First-principles data

| formula | symmetry | functional | result |
|---|---|---|---|
| Star-of-David 1T-TaSe₂ | P1̄ | r2SCAN+rVV10 | DOS at EF with SOC 0.20 per eV per atom |
| Ir₂HfSn | P6₃/mmc | r2SCAN meta-GGA | DOS at EF with SOC 0.58 per eV per atom |
| Cr₅MnIr₆ | Immm | r2SCAN meta-GGA | DOS at EF with SOC 1.13 per eV per atom; binding energy per atom relative to free atoms (SOC included) 5.20 eV/atom |
| SrPtAu₁₁ | C2/m | r2SCAN meta-GGA | DOS at EF with SOC 0.27 per eV per atom |
| MgPt2Cu | P4/mmm | r2SCAN meta-GGA | DOS at EF with SOC 0.45 per eV per atom; binding energy per atom relative to free atoms (SOC included) 4.52 eV/atom |
| Ti₃Pt₄ | R3̄ | r2SCAN meta-GGA | DOS at EF with SOC 0.67 per eV per atom; binding energy per atom relative to free atoms (SOC included) 5.88 eV/atom |
| Mg₂IrZn | Pmmn | r2SCAN meta-GGA | DOS at EF with SOC 0.37 per eV per atom; binding energy per atom relative to free atoms (SOC included) 3.14 eV/atom |
| La5Sb4P | I4/mmm | r2SCAN+rVV10 | DOS at EF with SOC 0.09 per eV per atom |
| La₄Ni₃Au | Pmm2 | r2SCAN meta-GGA | DOS at EF with SOC 0.79 per eV per atom |
| Pd₈CuBi₂ | C2/m | r2SCAN meta-GGA | DOS at EF with SOC 0.49 per eV per atom |
| Ag₇Te₅ | C2/m | r2SCAN+rVV10 | DOS at EF with SOC 0.44 per eV per atom |
| V2W3Ru | I41/amd | r2SCAN meta-GGA | DOS at EF with SOC 0.62 per eV per atom; binding energy per atom relative to free atoms (SOC included) 6.45 eV/atom |
| YPd12Bi3 | P4/mmm | r2SCAN meta-GGA | DOS at EF with SOC 0.49 per eV per atom |
| Sr₂Ca₂Pt₃ | R3̄m | r2SCAN meta-GGA | DOS at EF with SOC 0.26 per eV per atom |
| Pd2Te3Se | C2/m | r2SCAN+rVV10 | DOS at EF with SOC 0.43 per eV per atom |
| AgSn₅ | Cmmm | r2SCAN meta-GGA | DOS at EF with SOC 0.50 per eV per atom |
| Ti₅TaRu₆ | Immm | r2SCAN meta-GGA | DOS at EF with SOC 0.24 per eV per atom; binding energy per atom relative to free atoms (SOC included) 6.39 eV/atom |
| CrMo₂Te₂Se₄ | Pc | r2SCAN+rVV10 | DOS at EF with SOC 0.06 per eV per atom |
| Y₂AuSi | P2₁/m | r2SCAN meta-GGA | DOS at EF with SOC 0.72 per eV per atom |
| ScRhAuZn | I4̄m2 | r2SCAN meta-GGA | DOS at EF with SOC 0.32 per eV per atom |
| Mg₅Au | Cmcm | r2SCAN meta-GGA | DOS at EF with SOC 0.36 per eV per atom |
| La3SbTe2 | P-3m1 | r2SCAN+rVV10 | DOS at EF with SOC 0.53 per eV per atom |
| SrPt | Pnma | r2SCAN meta-GGA | DOS at EF with SOC 0.09 per eV per atom |
| Ca2Pt4ZnGa3 | P-4m2 | r2SCAN meta-GGA | DOS at EF with SOC 0.36 per eV per atom |
| Ti₃Pt₄Si₄ | Immm | r2SCAN meta-GGA | DOS at EF with SOC 0.49 per eV per atom; binding energy per atom relative to free atoms (SOC included) 5.72 eV/atom |
| Ta₆Cr₅Mn | Immm | r2SCAN meta-GGA | DOS at EF with SOC 0.72 per eV per atom; binding energy per atom relative to free atoms (SOC included) 5.44 eV/atom |
| Hf₂Ni₂P₃ | C2/m | r2SCAN meta-GGA | DOS at EF with SOC 0.38 per eV per atom; binding energy per atom relative to free atoms (SOC included) 5.53 eV/atom |
| Hg | Im3̄m | r2SCAN meta-GGA | DOS at EF with SOC 0.20 per eV per atom |
| ThNi2Sn2 | P4/nmm | r2SCAN meta-GGA | DOS at EF with SOC 0.45 per eV per atom |
| Sr₂Rh₃AgBi₄ | P4̄m2 | r2SCAN+rVV10 | DOS at EF with SOC 0.67 per eV per atom |
| YbZnN | P4/nmm | r2SCAN meta-GGA | DOS at EF with SOC 1.24 per eV per atom |
| Hf₂WSi₂ | P4/mbm | r2SCAN meta-GGA | DOS at EF with SOC 0.20 per eV per atom; binding energy per atom relative to free atoms (SOC included) 6.54 eV/atom |